First-principles data

Within DFT-r2SCAN, wolframite-type GaTaO$_{4}$ is found to have a Frohlich mass (hole) of 2.8 mₑ and a m$_{e}$* (Fröhlich model) of 1.0 mₑ.